Computed values

Crystal, Symmetry, System, Functional, "Nearest-neighbour distance of S in the bulk, charge state +1 [angstrom]", "q_Löwdin(S), bulk, defect charge +1 [e]"
gallium arsenide (GaAs), No. 216, "S_As at the As core of the vacancy-type Frank partial dislocation, b = 1/3⟨111⟩, ξ = ⟨110⟩, SF plane (111), best core geometry from the search, supercell length 16.0 Å per defect along the line", r2SCAN, 2.49, -0.10